Formula & Space group & Case & Functional & N(E) within ~0.4 eV of EF [states/eV per atom] \\
\hline
Ti4SnC2Se & P-6m2 & - & HSE & 0.338 \\
Sc4BiTe2Se & P2/m & Cl substituting for Se, 1 in 4 & HSE & 0.370 \\